Simulation summary

Crystal, Symmetry, System, Functional, Remark, Result
YNi2SbO6, R3, at 300 K, r²SCAN+U, -, phonon frequency at which cumulative κ_lat reaches 50% of the total 66 1/cm; phonon frequency at which cumulative κ_lat reaches 90% of the total 135 1/cm
CaIn2F8, C2/m, holes, HSE06 with spin–orbit coupling, "The holes are so heavy that they may hop rather than move in bands, which the calculation assumes", "S (900 K, doping 1e+18 cm⁻³) 918 μV K⁻¹; S (900 K, doping 1e+19 cm⁻³) 720 μV K⁻¹; S (900 K, doping 1e+20 cm⁻³) 522 μV K⁻¹; S (900 K, doping 1e+21 cm⁻³) 323 μV K⁻¹"
Cs2PtI6, Fm-3m, -, r²SCAN+rVV10, -, cesium phonon band centre 52 1/cm; platinum phonon band centre 131 1/cm; iodine phonon band centre 80 1/cm
SnBa4Sb4, P42/nmc, -, r²SCAN+rVV10, -, rms atomic displacement of barium per Cartesian direction at 0 K 0.044 Å; rms atomic displacement of tin per Cartesian direction at 0 K 0.039 Å; rms atomic displacement of antimony per Cartesian direction at 0 K 0.044 Å